Computed values

At the LC-ωPBE-D3(BJ)/SMD//B3LYP-D4 with no outer waters level, the reaction [Pd(H$_2$O)$_4$]²⁺ + C$_3$H$_3$N$_2$⁻ ⇌ [Pd(C$_3$H$_4$N$_2$)(OH)(H$_2$O)$_2$]⁺ + H$_2$O in aqueous solution (ligand, in any protonation state: imidazole) (remark: the same calculation in ωB97M-V/SMD missed its lab check; the method's mean absolute error on like measurements is 8.8 log units) shows a binding constant expressed as log10 K at 25 °C of 33.2.

According to LAK on r²SCAN geometries, an O atom (bonded to 3 In and 1 Zn; 2.95 Å from the defect) at an O vacancy holding one H (charge +1; as H on metal; the missing O was bonded to 2 In and 1 Zn; nearest metals In at 1.9 Å, In at 2.2 Å, Zn at 3.0 Å, Ga at 3.2 Å and In at 3.7 Å) in amorphous In-Ga-Zn oxide (In:Ga:Zn = 3:1:1) (remark: such values missed their lab check; a learned potential made the glass; includes a lasting rearrangement of the glass) has an oxygen-17 quadrupolar coupling C_Q of 1.26 MHz.

At the r2SCAN meta-GGA level, an O atom (bonded to 3 In and 1 Zn at 1.94 to 2.27 Å) in am-InGaZnO$_4$ (pristine structure from quench run 3) (remark: such values missed their lab check; a learned potential made the glass; the sign means little, as η is near 1) shows an oxygen-17 quadrupolar coupling C_Q of 1.81 MHz and a quadrupolar asymmetry parameter η$_Q$ of 0.95.

According to r2SCAN meta-GGA, substitutional Au on the Si site (Au$_\text{Si}$) in β-Si$_3$N$_4$ (P6$_3$/m) (net charge -1 e) (remark: such values missed their lab check; the ground state's spin is unsure) has an initial-state ΔBE(Si 2p) vs. defect-free crystal (single atom at r = 2.8 Å from defect center) of -0.46 eV, an initial-state ΔBE(N 1s) vs. defect-free crystal (single atom at r = 3.0 Å from defect center) of 0.07 eV, a mean initial-state Si 2p binding energy shift of 2 atoms at 3.1 Å from the defect centre, relative to the pristine crystal of -0.77 eV, an initial-state Si 2p core-level binding-energy shift relative to the perfect crystal (single atom 3.2 Å from the defect center, lower value of the 2 inequivalent sites at that distance) of -1.06 eV, an initial-state chemical shift of the silicon 2p binding energy, referenced to the perfect lattice, for the atom with the higher value of 2 distinct kinds lying 3.2 Å from the centre of the defect of -0.82 eV and an initial-state ΔBE(Si 2p) vs. defect-free crystal (single atom at r = 3.3 Å from defect center) of -1.04 eV.

At the r²SCAN ΔSCF level, the complex formed by substitutional C on the O site and a Cu interstitial defect (C$_\text{O}$–Cu$_\text{i}$) in α-quartz SiO$_2$ (P3$_2$21) (charge -1, atom: Cu with 2 O at 1.79 to 1.87 Å, part of the defect) (remark: such values missed their lab check, which had only other elements) shows a Cu 2p XPS chemical shift vs. interstitial Cu (q = +1) of -2.39 eV, an initial-state contribution to the Cu 2p core-level shift relative to interstitial Cu in charge state +1 of -2.02 eV and a final-state contribution to the Cu 2p core-level shift relative to interstitial Cu in charge state +1 of -0.37 eV.

According to r²SCAN + harmonic transition-state theory, diffusion of interstitial P in NiAl (Pm$\bar{3}$m) (P_P2 = 1 bar, hypothetical dilute solution with compound formation suppressed) (remark: not checked against measurements) has a log₁₀[Φ/(atoms m⁻¹ s⁻¹)] at 100 °C of -30.0, a log₁₀[Φ/(atoms m⁻¹ s⁻¹)] at 400 °C of -8.7 and a log₁₀[Φ/(atoms m⁻¹ s⁻¹)] at 800 °C of 1.1.

According to optB88-vdW//rev-vdW-DF2, Al(CH$_3$) on the Al/Sc-terminated (111) surface of Al$_3$Sc at an initial C coverage of 9.5 atoms nm⁻² (supercell area of 1.16 nm²) (remark: the same calculation in rev-vdW-DF2 missed its lab check on clean surfaces; the surface itself rearranges; the layer rearranges into a higher form than its reference, and a lower one may exist; the layer has a lower arrangement that the search missed; may include a further rebuilding of the surface) has a formation energy with Al(s), CH$_4$(g) and H$_2$(g) as reference states of -0.93 eV and a ΔE$_{ads}$ relative to the clean surface (positive = weaker adsorption) of -0.89 eV.

At the transition-state theory on r²SCAN+rVV10 level, the reaction HCOOH → O2CH* + H* (by O-H scission) on bare W(110) (1.13 nm² cell, gas at 10 Pa) (remark: this method missed its lab check on sticking probabilities; with estimated vibrations) shows a base-10 logarithm of the per-site net rate in s⁻¹ at 150 °C, assuming no competing reactions of 4.6, a base-10 logarithm of the per-site net rate in s⁻¹ at 250 °C, assuming no competing reactions of 4.5, a base-10 logarithm of the per-site net rate in s⁻¹ at 350 °C, assuming no competing reactions of 4.5 and a base-10 logarithm of the per-site net rate in s⁻¹ at 450 °C, assuming no competing reactions of 4.5.

According to harmonic transition-state theory on rev-vdW-DF2, Mo(NH3)(CO)3* dissociation to Mo(CO)3* + NH3* on β-Mo2N(001) (Mo/N termination) (remark: this method missed its lab check on barriers; the program warned about an electronic state) has a log10 of the reverse reaction rate per site in s⁻¹ at unit coverages and 300 °C of 8.3.

According to ωB97M-V/SMD//B3LYP-D4 with 12 explicit outer waters, the complexation reaction [VO(OH)$_3$] + HF ⇌ [VOF(OH)$_2$] + H$_2$O in aqueous medium (remark: not checked against measurements, and ωB97M-V/SMD's mean absolute error on binding constants is 1.8 log units; a species often fell apart among outer waters) has a decadic logarithm of K$_{eq}$ at 25 °C of 2.2 and a standard reaction Gibbs energy at 25 °C of -12.8 kJ mol⁻¹.

According to r2SCAN meta-GGA, an In atom (bonded to 6 O; 3.62 Å from the defect) at an O vacancy holding two H (charge 0; as two H on metals; the missing O was bonded to 2 In, 1 Ga and 1 Zn; nearest metals Ga at 2.0 Å, In at 2.4 Å, Zn at 2.4 Å, In at 2.5 Å and In at 3.2 Å) in amorphous In-Ga-Zn-O (In:Ga:Zn = 4:1:1) (remark: not checked against measurements; a learned potential made the glass; with the core hole its sign may differ) has an initial-state In 1s core-level binding energy shift relative to the In average in the defect-free film of -0.17 eV and an initial-state ΔBE(In 1s) vs. the same atom without the defect of -0.05 eV.

At the r²SCAN+rVV10//rev-vdW-DF2 level, RuO(CH2CHCHCH2) adsorbed on Ru(10-15) (remark: the same calculation in rev-vdW-DF2 missed its lab check; a bond is so stretched that an adsorbate may be little more than its pieces) shows a formation energy relative to Ru(s), CH$_4$(g), H$_2$O(g) and H$_2$(g) of 2.00 eV.

At the PBE0-D3(BJ)/SMD//B3LYP-D4 level, Si-H bond oxidation by H$_2$O$_2$ in water (SiGe cluster model SiH(GeH$_3$)$_2$-H) (stepwise oxidative pathway, 1 M etchant, 3 added explicit waters) (remark: this method missed its lab check) shows a Gibbs energy of activation at 25 °C taken as the largest increase from the reactants or any preceding minimum of 131.4 kJ mol⁻¹ and a log10 of the per-bond transition state theory rate in s⁻¹ at 25 °C in 1 M etchant of -10.2.

At the PBE0-D3(BJ) level, gaseous Ga(CH2Ph)Cl2 shows a μ of 2.88 D, a HOMO eigenvalue of -7.08 eV, a theoretical HOMO-LUMO energy gap of 5.61 eV, a ZPE of 318.4 kJ mol⁻¹, a S° at T = 298 K of 441 J/(mol K) and a harmonic frequency of the mode with the highest IR intensity of 430 cm-1.

According to transition-state theory on optB88-vdW//r²SCAN+rVV10, the reaction [C4H9O3P]H* + HfCl4 → [C4H9O3P]HfCl3* + HCl at a full inhibitor layer of butylphosphonic acid (bound by BuPO3H2 + H* → PC4H10O3* + H2; 5.1 per nm²) on Si(100) (2×1) reconstructed surface with every dimer atom capped by one H (cell footprint 1.18 nm², gas pressure set to 10 Pa) (remark: not checked against measurements; from a constrained structure, not a true saddle; the products lie above the transition state; with estimated vibrations) has an E$_a$(from adsorbed state, 250 °C) in the Arrhenius rate law of 1.99 eV, a log10 of the rate constant from the adsorbed state in s⁻¹ at 250 °C of -7.0 and a log10 of the fraction of impinging molecules that react at 250 °C of -19.8.

According to HSE06 on r²SCAN geometries, a recoiling C atom in SiC (F-43m) (bonded to 4 Si, 184-atom cell at 0 K, kicked along [0.17 -1 0.01], 48° from pointing at a bonded neighbour, on a line that passes 0.7 Å from the C atom 4.3 Å ahead, one trajectory after a recoil of 20.6 eV) (remark: not checked against measurements) has a trajectory's peak potential energy above that of the defect-free crystal of 18.56 eV.

According to HSE06-D3(BJ)//r²SCAN+rVV10, the etch step (*Ge)(*GeCl)(*Si)SiCl + H(g) → (*Ge)(*Si)SiHCl + *GeCl• (H• breaking the Si-Ge dimer bond, from the Si side) on Si$_{0.5}$Ge$_{0.5}$(100)-(2×1) with its dimer atoms each bearing one Cl (1.22 nm² supercell) (remark: not checked against measurements; one random arrangement of the alloy) has a reaction energy relative to the separated reactants of -1.30 eV and a reaction energy from the separated reactants to the product, at the best site found of -1.44 eV.

At the B2GP-PLYP-D3(BJ)//ωB97X-D3(BJ) level, the gas-phase dissociation AlCl(SMe) → Al(SMe) + Cl (remark: not checked against measurements) shows a ΔE$_{diss}$(0 K) of 3.34 eV.

According to r²SCAN-D4/SMD//B3LYP-D4, the oxidation of the Si-H bond in the SiGe cluster model Si(GeH$_3$)$_2$(OH)-H by aqueous peracetic acid (stepwise oxidative pathway, 1 M etchant, 3 added explicit waters) (remark: this method missed its lab check) has a Gibbs energy of activation at 25 °C taken as the largest increase from the reactants or any preceding minimum of 57.5 kJ mol⁻¹ and a log10 of the per-bond transition state theory rate in s⁻¹ at 25 °C in 1 M etchant of 2.7.

At the r²SCAN+rVV10 level, a coherent epitaxial Cu layer on clean c-TaN(100) (2-ML overlayer) (remark: includes a change of the substrate itself; a form with a torn or sheared substrate is lower; a soft, vacancy-free slab, unlike the real crystal; the slab's layers can slide, which moves energies by 0.2 eV) shows a Φ of 4.19 eV, a minimum first-layer–substrate N distance of 2.11 Å, a Bader partial charge per atom in the first layer of -0.10 e, an absolute Hirshfeld spin moment per atom of the top layer of 0.00 Bohr magnetons and a d-band center (ε$_d$) of the topmost layer relative to E$_F$ of -2.54 eV.

At the scalar-relativistic Hartree-Fock level, an isolated pair of neutral Se and Bi atoms (lowest electronic state found, classical scattering by the repulsive part of the potential, by centre-of-mass energy) (remark: not checked against measurements) shows a diffusion cross-section Q⁽¹⁾ at E = 100 eV of 5.39 Å², a diffusion cross-section Q⁽¹⁾ at E = 300 eV of 3.43 Å², a diffusion cross-section Q⁽¹⁾ at E = 1000 eV of 1.95 Å² and a diffusion cross-section Q⁽¹⁾ at E = 3000 eV of 1.06 Å².

At the r2SCAN meta-GGA level, an O atom (neighbours Zn at 1.90 Å (which has 3 O), In at 2.21 Å (4 O), In at 2.27 Å (4 O), In at 2.37 Å (6 O); 2.87 Å from the defect) at an O vacancy (charge +1; the missing O was bonded to 1 In and 3 Zn; nearest metals In at 2.2 Å, Zn at 2.2 Å, Zn at 2.3 Å, Zn at 2.5 Å and Zn at 3.7 Å) in amorphous In-Ga-Zn-O (In:Ga:Zn = 2:1:2) (remark: a learned potential made the glass; it may ionize in a larger cell; this form is never the stable one in HSE06) shows a local s spin magnetization inside the PAW sphere of 0.010 electrons and a p-orbital spin population in the atom's PAW sphere of 0.054 electrons.

At the HSE06 hybrid DFT level, the (211) twin boundary in monoclinic HfO2 (remark: from thin grains and few k-points, so it can be tenths of an eV off; the two grains' band edges are offset, which narrows the gap; may depend on the cell's size) shows a theoretical energy gap E$_g$ of 5.58 eV, a highest occupied level relative to the bulk VBM of 0.16 eV and a lowest unoccupied level relative to the bulk CBM of 0.11 eV.

At the LC-ωPBE-D3(BJ)/SMD//B3LYP-D4 level, the aqueous cleavage of the Si-N bond of Si(OPO(OH)2)(OH)2-NHSiH3 (a cluster model of nitride in phosphoric acid) by water (3 further explicit waters, in pure water, associative path) (remark: this method missed its lab check) shows a free energy of the pre-reaction complex with respect to the isolated reactants at 25 °C of -26.6 kJ mol⁻¹, a relative Gibbs energy of TS1 (Si-O formation, 25 °C, separated reactants taken as zero) of 8.7 kJ mol⁻¹, a Gibbs free energy of the first intermediate (adduct) relative to the separated reactants at 25 °C of 1.0 kJ mol⁻¹, a G(INT2, adduct) − G(separated reactants) at 25 °C of -30.4 kJ mol⁻¹, a ΔG‡ for Si-N bond cleavage via TS3 measured from the separated reactants at 25 °C of -7.3 kJ mol⁻¹ and a free energy of the product complex with respect to the isolated reactants at 25 °C of -62.4 kJ mol⁻¹.

At the LAK level, YCoGe$_2$ (Cmcm) (at the r2SCAN equilibrium geometry, lattice constants ordered c < a < b) shows a ballistic conductance per unit area across the (001) plane of 0.699 ×10¹⁵ S/m², a ballistic conductance per unit area across the (100) plane of 0.596 ×10¹⁵ S/m², a ballistic conductance per unit area across the (010) plane of 0.296 ×10¹⁵ S/m², a ballistic conductance per unit area across the (110) plane of 0.585 ×10¹⁵ S/m², a ballistic conductance per unit area across the (101) plane of 0.652 ×10¹⁵ S/m² and a ballistic conductance per unit area across the (011) plane of 0.683 ×10¹⁵ S/m².

According to CCSD(T)//ωB97X-D3(BJ), the electron-induced loss of a singly charged bromine cation from gas-phase NFBr leaving neutral NF and 2 free electrons (remark: not checked against measurements) has a thermochemical threshold at 0 K of 13.09 eV.

At the RPBE//r²SCAN+rVV10 level, the removal of one surface atom as Al(g) on Al(110) slab, initially bare, with I surface coverage of 2.2 atoms per square nanometre (0.90 nm² supercell) (remark: not checked against measurements; an upper bound) shows a ΔE$_{removal}$ at the most favorable site found, with any ligands drawn from the surface of 3.31 eV.

According to HSE06 on r²SCAN geometries, an O atom (bonded to 1 In, 1 Ga and 2 Zn at 1.82 to 2.32 Å) in amorphous In-Ga-Zn-O (In:Ga:Zn = 1:3:2) (pristine structure from quench run 4) (remark: such values missed their lab check; a learned potential made the glass; the sign means little, as η is near 1) has an oxygen-17 quadrupolar coupling C_Q of 3.22 MHz.

At the PBE0-D3(BJ)//ωB97X-D3(BJ) level, the electron-induced loss of a singly charged oxygen cation from gas-phase TaOBr$_2$ leaving neutral TaBr$_2$ and 2 free electrons (remark: not checked against measurements; a ground state's spin is unsure) shows a thermochemical threshold at 0 K of 21.75 eV.

According to optB88-vdW//rev-vdW-DF2, CH$_3$C(O)O* → CH$_3$CO* + O* on Ir(111) (remark: not checked against measurements) has a ΔE of reaction with adsorbates at infinite separation of 0.38 eV.

According to ωB97M-V/C-PCM//B3LYP-D4, the aqueous cleavage of the Si-Si bond of SiH(GeH3)(SiH3)-SiH3 (a cluster model of SiGe) by F⁻ (3 further explicit waters, etchant at 1 mol/L, associative path) (remark: this method missed its lab check) has a Gibbs energy of activation at 25 °C taken as the largest increase from the reactants or any preceding minimum of 105.3 kJ mol⁻¹ and a log10 of the per-bond transition state theory rate in s⁻¹ at 25 °C in 1 M etchant of -5.7.

According to PBEsol on HSE06 geometries, substitutional Fe on the Al site (Fe$_\text{Al}$) in alpha-Al$_2$O$_3$ (R$\bar{3}$c) (charge +2, spin 3/2, about C3 symmetry, nucleus: Al with 6 O at 1.85 to 1.95 Å, 3.3 Å from the atom with the most spin, mean of 3 alike) (remark: the isotropic part lacks core polarization) has a ²⁷Al isotropic hyperfine coupling constant of -0.19 MHz and a ²⁷Al anisotropic hyperfine constant b (A∥ = a + 2b) of 0.74 MHz.